First-principles data

1. amorphous SiO2 with 4.1 OH per nm², loss peak (mostly the O-H stretch of hydrogen-bonded OH bonded to Si) in the infrared difference spectrum (after less before, reacting groups only, field normal to the surface, 20 cm-1 line width) of the step O-H* + O-MoOCl3* → (O)2MoOCl2* + HCl (earlier: MoOCl4 binds at O-H and loses Cl as HCl), 1.5 nm² cell: r²SCAN+rVV10 (remark: such values missed their lab check in r2SCAN+rVV10; one small patch, and a learned potential made the glass; the product may have lower forms) harmonic vibrational frequency 3607 cm⁻¹